polar o-phase (Pca21) Hf0.5Zr0.5O2 (011) film with 8 layers of metal ions and vacuum on both sides, polar axis along c, alternating Hf and Zr planes, 2 OH⁻ adsorbed on the positive surface and 2 H⁺ on the negative surface per 37 Å² cell by one-shot HSE06 on r2SCAN+rVV10 orbitals and geometries (remark: not checked against measurements) → energy of the parent bulk crystal relative to the bulk monoclinic (P21/c) phase 66.1 meV per cation